Simulation summary

| compound | space group | method | result |
|---|---|---|---|
| Y$_2$Pd$_2$Al | P4/mbm, tetragonal | SevenNet-0 (machine-learned potential) | G$_H$ 17.91 GPa; aggregate Young's modulus Y (VRH) 50.24 GPa; elastic constant C$_{11}$ 103.5 GPa; elastic constant C$_{12}$ 76.42 GPa; elastic constant C$_{13}$ 79.06 GPa; elastic constant C$_{33}$ 96.30 GPa |
| K$_2$LiAlH$_6$ | Fm$\bar{3}$m, cubic | HSE06 | G$_H$ 25.42 GPa; aggregate Young's modulus Y (VRH) 60.12 GPa; elastic constant C$_{11}$ 50.75 GPa; elastic constant C$_{12}$ 21.98 GPa; elastic constant C$_{44}$ 37.21 GPa; Voigt-Reuss-Hill Poisson ratio ν$_{VRH}$ 0.183 |
| Ba$_2$CaPbSe$_4$ | P2/m, monoclinic | MACE-MPA-0 (machine-learned potential) | G$_H$ 23.72 GPa; aggregate Young's modulus Y (VRH) 59.58 GPa; largest normal-mode wavenumber at the simulation cell's Brillouin-zone center 167.1 cm-1; Voigt-Reuss-Hill Poisson ratio ν$_{VRH}$ 0.256; aggregate compressional wave velocity V$_P$ 3.687 km/s; transverse elastic wave velocity in the polycrystal 2.112 km/s |
| TiCoNi$_2$Si$_2$ | P2$_1$/m, monoclinic | PET-OMat-S (machine-learned potential) | G$_H$ 67.41 GPa; aggregate Young's modulus Y (VRH) 180.5 GPa; Voigt-Reuss-Hill Poisson ratio ν$_{VRH}$ 0.339; aggregate compressional wave velocity V$_P$ 6.548 km/s; transverse elastic wave velocity in the polycrystal 3.234 km/s; Debye temperature (elastic) 471.6 K |
| Cs3RbK2Sb2 | P3m1 | r2SCAN | G$_H$ 6.13 GPa; aggregate Young's modulus Y (VRH) 15.55 GPa; elastic constant C$_{11}$ 21.50 GPa; elastic constant C$_{12}$ 8.21 GPa; elastic constant C$_{13}$ 5.08 GPa |
| NiAgCu$_2$ | I4/mmm, tetragonal | EAM (force field) | G$_H$ 20.64 GPa; aggregate Young's modulus Y (VRH) 58.39 GPa; elastic constant C$_{11}$ 123.7 GPa; elastic constant C$_{12}$ 102.7 GPa; elastic constant C$_{13}$ 111.7 GPa; elastic constant C$_{33}$ 124.8 GPa |
| BaSiSe$_3$ | C2/m, monoclinic | PBEsol | G$_H$ 11.21 GPa; aggregate Young's modulus Y (VRH) 29.84 GPa; Voigt-Reuss-Hill Poisson ratio ν$_{VRH}$ 0.331; aggregate compressional wave velocity V$_P$ 3.031 km/s; transverse elastic wave velocity in the polycrystal 1.524 km/s |
| ZrOs$_3$B$_2$ | P6/mmm, hexagonal | MACE-MPA-0 (machine-learned potential) | G$_H$ 98.77 GPa; aggregate Young's modulus Y (VRH) 263.4 GPa; elastic constant C$_{11}$ 379.7 GPa; elastic constant C$_{12}$ 274.4 GPa; elastic constant C$_{13}$ 143.4 GPa; elastic constant C$_{33}$ 487.9 GPa |
| ordered In$_{0.2}$Al$_{0.8}$As$_{0.8}$Sb$_{0.2}$ | R3m, rhombohedral | PET-OMAD-S+D3(BJ) (machine-learned potential) | G$_H$ 29.98 GPa; aggregate Young's modulus Y (VRH) 77.83 GPa; elastic constant C$_{11}$ 108.7 GPa; elastic constant C$_{12}$ 43.65 GPa; elastic constant C$_{13}$ 37.45 GPa; elastic constant C$_{33}$ 123.4 GPa |
| In$_3$AsS$_2$ | Immm, orthorhombic | PET-MAD-S 1.6 (machine-learned potential) | G$_H$ 30.38 GPa; aggregate Young's modulus Y (VRH) 77.04 GPa; Voigt-Reuss-Hill Poisson ratio ν$_{VRH}$ 0.268; aggregate compressional wave velocity V$_P$ 4.024 km/s; transverse elastic wave velocity in the polycrystal 2.265 km/s; Debye temperature (elastic) 265.4 K |
| ZrRuCoGa | F$\bar{4}$3m, cubic | PET-OMat-S (machine-learned potential) | G$_H$ 79.54 GPa; aggregate Young's modulus Y (VRH) 207.8 GPa; elastic constant C$_{11}$ 278.8 GPa; elastic constant C$_{12}$ 129.0 GPa; elastic constant C$_{44}$ 82.80 GPa; Voigt-Reuss-Hill Poisson ratio ν$_{VRH}$ 0.306 |
| Ba$_2$AuAs | Immm, orthorhombic | PBEsol | G$_H$ 23.73 GPa; aggregate Young's modulus Y (VRH) 59.79 GPa; Voigt-Reuss-Hill Poisson ratio ν$_{VRH}$ 0.260; aggregate compressional wave velocity V$_P$ 3.114 km/s; transverse elastic wave velocity in the polycrystal 1.774 km/s; Debye temperature (elastic) 188.7 K |
| Ta$_3$WC$_3$ | R3m, rhombohedral | MACE-MPA-0 (machine-learned potential) | G$_H$ 56.59 GPa; aggregate Young's modulus Y (VRH) 159.6 GPa; elastic constant C$_{11}$ 508.5 GPa; elastic constant C$_{12}$ 207.7 GPa; elastic constant C$_{13}$ 206.2 GPa; elastic constant C$_{33}$ 425.4 GPa |
| Ba$_2$Hf$_3$O$_8$ | C2/m, monoclinic | r2SCAN | G$_H$ 43.05 GPa; aggregate Young's modulus Y (VRH) 114.7 GPa; Voigt-Reuss-Hill Poisson ratio ν$_{VRH}$ 0.333; aggregate compressional wave velocity V$_P$ 4.827 km/s; transverse elastic wave velocity in the polycrystal 2.418 km/s; Debye temperature (elastic) 318.6 K |
| K3LaF6 | C2/m | PBEsol | G$_H$ 11.16 GPa; aggregate Young's modulus Y (VRH) 29.61 GPa; Voigt-Reuss-Hill Poisson ratio ν$_{VRH}$ 0.326; aggregate compressional wave velocity V$_P$ 3.781 km/s; transverse elastic wave velocity in the polycrystal 1.921 km/s |
| CuClI | P$\bar{1}$, triclinic | SevenNet-0 (machine-learned potential) | G$_H$ 3.48 GPa; aggregate Young's modulus Y (VRH) 9.05 GPa; Voigt-Reuss-Hill Poisson ratio ν$_{VRH}$ 0.301; aggregate compressional wave velocity V$_P$ 1.738 km/s; transverse elastic wave velocity in the polycrystal 0.927 km/s; Debye temperature (elastic) 98.25 K |
| Al5GaN2P3As | Cm | PET-OMat-S+D3(BJ) (machine-learned potential) | G$_H$ 52.88 GPa; aggregate Young's modulus Y (VRH) 134.9 GPa; largest normal-mode wavenumber at the simulation cell's Brillouin-zone center 605.7 cm-1; mixing enthalpy with respect to Cm Ga$_6$N$_2$P$_3$As and Cm Al$_6$N$_2$P$_3$As 14.68 meV per atom; Voigt-Reuss-Hill Poisson ratio ν$_{VRH}$ 0.275; empirically estimated Vickers hardness 7.985 GPa |
| FeCo$_3$Pt | P2$_1$/m, monoclinic | PET-OMat-S (machine-learned potential) | G$_H$ 74.06 GPa; aggregate Young's modulus Y (VRH) 194.9 GPa; Voigt-Reuss-Hill Poisson ratio ν$_{VRH}$ 0.316; aggregate compressional wave velocity V$_P$ 4.851 km/s; transverse elastic wave velocity in the polycrystal 2.516 km/s; Debye temperature (elastic) 364.8 K |
| Ta$_4$Nb$_3$N$_7$ | P$\bar{6}$m2, hexagonal | N12 | G$_H$ 262.5 GPa; aggregate Young's modulus Y (VRH) 631.7 GPa; elastic constant C$_{11}$ 687.8 GPa; elastic constant C$_{12}$ 185.9 GPa; elastic constant C$_{13}$ 151.2 GPa |
| BaPd$_2$Ag$_4$ | I4/mmm, tetragonal | SevenNet-l3i5 (machine-learned potential) | G$_H$ 25.51 GPa; aggregate Young's modulus Y (VRH) 69.79 GPa; elastic constant C$_{11}$ 121.5 GPa; elastic constant C$_{12}$ 93.28 GPa; elastic constant C$_{13}$ 54.10 GPa; elastic constant C$_{33}$ 146.8 GPa |
| HgIn$_2$PbBr$_4$ | C2/m, monoclinic | PBEsol | G$_H$ 8.24 GPa; aggregate Young's modulus Y (VRH) 21.89 GPa; Voigt-Reuss-Hill Poisson ratio ν$_{VRH}$ 0.328; aggregate compressional wave velocity V$_P$ 2.243 km/s; transverse elastic wave velocity in the polycrystal 1.135 km/s; Debye temperature (elastic) 120.5 K |
| La$_3$AuAg$_3$ | Imm2, orthorhombic | MACE-MPA-0 (machine-learned potential) | G$_H$ 12.23 GPa; aggregate Young's modulus Y (VRH) 33.81 GPa; Voigt-Reuss-Hill Poisson ratio ν$_{VRH}$ 0.382; aggregate compressional wave velocity V$_P$ 2.802 km/s; transverse elastic wave velocity in the polycrystal 1.224 km/s; Debye temperature (elastic) 136.8 K |
| YGaSe$_2$ | R3m, rhombohedral | MACE-MPA-0 (machine-learned potential) | G$_H$ 26.00 GPa; aggregate Young's modulus Y (VRH) 60.86 GPa; Voigt-Reuss-Hill Poisson ratio ν$_{VRH}$ 0.171; aggregate compressional wave velocity V$_P$ 3.579 km/s; transverse elastic wave velocity in the polycrystal 2.256 km/s; Debye temperature (elastic) 250.4 K |
| Sc$_2$HfCu | P4/mmm, tetragonal | PET-OMAD-S (machine-learned potential) | G$_H$ 39.88 GPa; aggregate Young's modulus Y (VRH) 102.3 GPa; elastic constant C$_{11}$ 124.6 GPa; elastic constant C$_{12}$ 46.44 GPa; elastic constant C$_{13}$ 63.11 GPa; elastic constant C$_{33}$ 113.9 GPa |